r2SCAN+rVV10 predicts that one HF molecule on free-standing graphene with a four-atom hole (one C and its three neighbours) (in its physisorption well) has a max. atomic displacement (sheet) of 0.01 Å and a net spin magnetic moment μ_s of 1 μ_B.